DFT results

BaSrVSnO6 (P3m1); PBE+U; net spin moment 0.10 μB per atom
SnPb (I-4m2), at 1 GPa; DFT (PBE); cell volume per atom 30.2 Å3/atom